When near-interface N_O in an a-Al2O3/a-InGaZnO4 stack (0.6 Å into the amorphous InGaZnO4 from interface 2, at a site bonded to 1 Al + 1 Ga + 1 In) is calculated with TASK (remark: one site in one model; a metastable level in HSE06; includes a wider rearrangement of the stack; not converged with the cell's size; an unsure charge correction; its depth differs with its charge; the same calculation in HSE06 missed its lab check), the transition level above valence band of amorphous InGaZnO4 (+5/+4) is 1.45 eV and the transition level above valence band of amorphous InGaZnO4 (+4/+3) is 1.35 eV. When N on O's site near the interface of amorphous SiO2 on amorphous InGaZnO4 (6.5 Å into the amorphous InGaZnO4 from interface 1) is calculated with HISS (remark: one site in one model; a metastable level in HSE06; includes a wider rearrangement of the stack; its depth differs with its charge; the same calculation in HSE06 missed its lab check), the transition level above valence band of amorphous InGaZnO4 (+1/0) is 2.37 eV.